crystal  space group  case  functional  remark  result
AuNi2PtSc4 (10-10)  R-3m, #166  5.3 Å thick film  HSE03  -  density of states within about 0.2 eV of the Fermi level 0.644 states/eV per atom
MoIr  P4/mmm  (110) surface, 3.9 Å film  SCAN+rVV10  doubtful  density of states within about 0.2 eV of the Fermi level 1.006 states/eV per atom
Y3PtPd2Sn3  P-62m  -  HSEsol  -  density of states within about 0.2 eV of the Fermi level 0.274 states/eV per atom
NiRh2Ge (1 1 0)  Fm-3m, #225  8.3 Å thick film  DFT-HSE06  doubtful: the cells may be in different spin or electronic states, so their differences needn't come from the stated change  density of states within about 0.2 eV of the Fermi level 0.295 states/eV per atom; spin polarisation near the Fermi level 19.57 %; largest spin moment on one atom 1.354 μB
ThAu2Si2  I4/mmm  -  MS0  -  density of states within about 0.2 eV of the Fermi level 0.302 states/eV per atom
La6PS5 (0 1 0)  C2/m, #12  18.6 Å thick film  DFT-HSE06  -  density of states within about 0.2 eV of the Fermi level 0.350 states/eV per atom
FeNi3 (11-20)  R-3m, #166  3.7 Å thick film  DFT-r2SCAN  -  density of states within about 0.2 eV of the Fermi level 0.824 states/eV per atom; spin polarisation near the Fermi level -62.92 %; largest spin moment on one atom 3.170 μB
IrB (1 0 0)  P4/nmm, #129  12.8 Å thick film  r2SCAN+SOC  -  density of states within about 0.2 eV of the Fermi level 0.385 states/eV per atom
Pd2TeSe6 (0001)  P-31m, #162  14.5 Å thick film  DFT-r2SCAN  -  density of states within about 0.2 eV of the Fermi level 0.326 states/eV per atom
AlSr2O4  I4/mmm, #139  -  BLYP  -  density of states within about 0.2 eV of the Fermi level 1.037 states/eV per atom
IrLa2MgO6  -  (010)-cut slab, approximately 8 Å thick, with Se on the outermost O sites  optB88-vdW  -  density of states within about 0.2 eV of the Fermi level 0.190 states/eV per atom; spin polarisation near the Fermi level 54.47 %; largest spin moment on one atom 0.283 μB
PtPdCaGe2 (1 0 0)  P4/nmm, #129  8.6 Å thick film  DFT (LDA)  -  density of states within about 0.2 eV of the Fermi level 0.547 states/eV per atom
RuPt2  I4/mmm  (001) surface, 17.5 Å film  HISS  -  density of states within about 0.2 eV of the Fermi level 0.814 states/eV per atom
TaZr2Ge6 (0 0 1)  C222, #21  13.9 Å thick film  DFT-PBEsol  -  density of states within about 0.2 eV of the Fermi level 0.489 states/eV per atom
TiHfN2 (11-20)  R-3m, #166  6.2 Å thick film  optB88-vdW  -  density of states within about 0.2 eV of the Fermi level 0.576 states/eV per atom
Ni2ZrLaGe2 (11-20)  P-3m1, #164  8.3 Å thick film  r2SCAN+rVV10  -  density of states within about 0.2 eV of the Fermi level 0.671 states/eV per atom
Nb2O2F3  C2/c  (001) surface, 5.4 Å film  SOGGA  -  density of states within about 0.2 eV of the Fermi level 0.375 states/eV per atom
In2Au3Pd4 (1 0 0)  C2/m, #12  8.3 Å thick film  r2SCAN+rVV10  -  density of states within about 0.2 eV of the Fermi level 0.447 states/eV per atom
MnRhP  Pnma  (010) surface, 7.2 Å film  DFT-HSE06  -  density of states within about 0.2 eV of the Fermi level 0.325 states/eV per atom; spin polarisation near the Fermi level -0.40 %
PtZr2Si2 (1 0 0)  P4/mbm, #127  9.5 Å thick film  DFT (LDA)  -  density of states within about 0.2 eV of the Fermi level 0.577 states/eV per atom
Zr2HfC3 (10-10)  P-3m1, #164  8.5 Å thick film  r2SCAN+rVV10+SOC  -  density of states within about 0.2 eV of the Fermi level 0.534 states/eV per atom
Pd2AsTe  -  (11-20)-cut slab, slab thickness of about 8 Å  DFT-HSE06  -  density of states within about 0.2 eV of the Fermi level 0.343 states/eV per atom
Zn3NiPt (0 1 0)  C2/c, #15  13.6 Å thick film  r2SCAN+rVV10  -  density of states within about 0.2 eV of the Fermi level 0.287 states/eV per atom
IrCo7Ni2  C2/m  (110) surface, 9.8 Å film  DFT-r2SCAN  -  density of states within about 0.2 eV of the Fermi level 0.923 states/eV per atom; spin polarisation near the Fermi level -62.55 %; largest spin moment on one atom 2.174 μB